Simulation summary

ScPtNiGa [#186]
functional: DFT (LDA)
average DOS within approximately ±0.2 eV of the Fermi level: 0.656 states/eV per atom